First-principles data

Within PBEsol, the (010) surface of Ca3Ga2Ge4 (C2/m) (6.1 Å film) (remark: doubtful: the cells may differ in a second way, such as a distortion that only some of them made, so their differences needn't come from the stated change) is found to have a density of states within about 0.2 eV of the Fermi level of 0.450 states/eV per atom. Neutral antisite Sn on the Sb sublattice (Sn_Sb) (site 2 of 4) in monoclinic Au₄In₃SnSb₄ (Cm, No. 8) (cell size N_atoms = 36) was studied in r2SCAN, where its density of states within about 0.4 eV of the Fermi level equals 0.363 states/eV per atom. A (100) film of Cs2MoOF5 (about 10 Å thick ({110} on the underlying cubic axes), with Br for the outermost F) was studied in HSE06, where its net magnetic moment equals 0.11 μB per atom. Within PBEsol, a Rh-for-Ti substitution (Rh_Ti) in ramsdellite titanium(IV) oxide (Pnma, No. 62) (sublattice concentration 1/8) is found to have a net spin moment of the cell of 1 μB and a largest spin moment on one atom of 0.500 μB.